formula, functional, remark, result
Au (001) coating on rock salt-structured VN (001), r²SCAN+rVV10, -, work of separation (WoS) 1.54 J/m²; work of adhesion (lesser of the work of separation and twice the metal surface energy) 1.54 J/m²; angle of contact 84.1 degrees; vertical distance across the interface 2.47 Å
ZrC (100) (Fm-3m)/AgLaOS (001) (P4/nmm) stack, r²SCAN+rVV10, this method failed a lab check: work of separation, work of interfacial separation 1.46 J/m²
Ni2Si (100) (Pnma)/MoSi2 (001) (I4/mmm) stack, r²SCAN+rVV10, -, work of interfacial separation 4.28 J/m²; shortest film–substrate distance 2.18 Å; V_CPD -0.0182 eV
"Al2O3 (100) (C2/m)/Ge (110) (Fd-3m) stack, coincidence cell 2", r²SCAN+rVV10, -, work of interfacial separation 0.313 J/m²; shortest film–substrate distance 2.98 Å; interfacial dipole shift 0.259 eV
"ZrO2 (110) (Pca2_1)/CuGaS2 (110) (I-42d) stack, coincidence cell 2", r²SCAN+rVV10, -, work of interfacial separation 1.36 J/m²; shortest film–substrate distance 1.86 Å; interfacial dipole shift -1.86 eV
RuB2 (110) (Pmmn)/PtSi (101) (Pnma) stack, r²SCAN+rVV10, -, work of interfacial separation 2.92 J/m²; shortest film–substrate distance 2.04 Å; V_CPD 0.266 eV
PbSe (111) (Fm-3m)/La2O3 (0001) (P-3m1) stack, r²SCAN+rVV10, -, work of interfacial separation 0.298 J/m²; shortest film–substrate distance 2.46 Å; interfacial dipole shift 0.402 eV
"LiBr (100) (Fm-3m)/Cu2ZnSnS4 (001) (I-4) stack, coincidence cell 2", r²SCAN+rVV10, -, work of interfacial separation 0.524 J/m²; shortest film–substrate distance 2.57 Å; interfacial dipole shift -0.855 eV
Ni2Si (100) (Pnma)/SrSiO3 (11-1) (C2/c) stack, r²SCAN+rVV10, this method failed a lab check: work of separation, work of interfacial separation 0.949 J/m²
Sn (110) (I4_1/amd)/Ti6O (10-11) (P-31c) stack, r²SCAN+rVV10, -, work of interfacial separation 3.20 J/m²; shortest film–substrate distance 2.73 Å; V_CPD 0.975 eV
Pm-3m NdZn(100) on I-42m Zr3GeO8(001), r²SCAN+rVV10, this method failed a lab check: work of separation, work of interfacial separation 2.80 J/m²
BaAl2O4 (0001) (P6_322)/CaGeN2 (101) (I-42d) stack, r²SCAN+rVV10, -, work of interfacial separation 2.37 J/m²; shortest film–substrate distance 1.91 Å; interfacial dipole shift 1.64 eV
"Im-3m Cs(110) on Fm-3m Cu(110), fit 2", r²SCAN+rVV10, -, work of interfacial separation 0.944 J/m²; shortest film–substrate distance 3.11 Å; V_CPD -2.37 eV
Cu (111) (Fm-3m)/C (0001) (P6_3/mmc) stack, r²SCAN+rVV10, -, work of interfacial separation 0.480 J/m²; shortest film–substrate distance 3.28 Å; V_CPD 0.741 eV
I41/a CaMoO4(001) on P21/c TaON(100), r²SCAN+rVV10, -, work of interfacial separation 1.73 J/m²; shortest film–substrate distance 2.19 Å; interfacial dipole shift -1.35 eV
Bi2O3 (11-1) (P2_1/c)/YOF (0001) (R-3m) stack, r²SCAN+rVV10, -, work of interfacial separation 0.455 J/m²; shortest film–substrate distance 2.56 Å; interfacial dipole shift -0.469 eV